First-principles data

1. tetragonal Co<sub>2</sub>CsO<sub>4</sub> in I-4: DFT (r2SCAN) cell volume per atom 19 Å³ per atom